Simulation summary

At the DD-r2SCAN level, Ca_Al in w-aluminum nitride (net spin 2 μB at charge +1 and 1 μB at charge 0) (remark: such barriers missed their lab check, and real ones can be far lower) shows a non-radiative hole-capture barrier by Marcus theory, starting from charge state 0 of 0.01 eV.
According to r²SCAN, an O atom (bonded to 1 In and 2 Ga; 3.81 Å from the defect) at interstitial H (charge -1; as a hydroxyl; nearest metals Ga at 2.3 Å, Ga at 2.5 Å, In at 2.7 Å, In at 2.9 Å and Ga at 2.9 Å) in amorphous phase of InGaZnO4 (3 K/ps quench) (remark: such values missed their lab check; a learned potential made the glass; it may ionize in a larger cell; metals trap two of the electrons, and in HSE06 such forms are almost never as stable as charge +1; includes a lasting rearrangement of the glass) has an electric quadrupole coupling constant C_Q of the O-17 nucleus of 5.79 MHz and a quadrupolar asymmetry parameter ηQ of 0.17.